DFT results

crystal  symmetry  method  calculated band gap [eV]  lab value
orthorhombic Li$_2$ZnSiS$_4$  Pmn2$_1$, No. 31  HSE  4.1  Li2ZnSiS4 (orthorhombic): band gap 3.9 eV
rhombohedral KBi$_3$O$_6$  R3, No. 146  r2SCANh  1.9  -
orthorhombic BaSn$_2$O$_5$  Cmmm, No. 65  HSE  2.4  -
rhombohedral YMg$_3$Bi$_3$  R3m, No. 160  r²SCAN  0.3  -